DFT results

| compound | case | theory | remark | (+1/-1) charge transition level above the VBM of amorphous ZrO₂ [eV] |
|---|---|---|---|---|
| an O vacancy near the interface of amorphous ZrO2 on amorphous Al2O3 | 0.1 Å into the amorphous Al2O3 from interface 1 | r2SCAN meta-GGA | one site in one model; one charge is only metastable; the glass itself may hold the carrier; the defect moves or rebonds away from this site; the same calculation in HSE06 missed its lab check | 4.21 |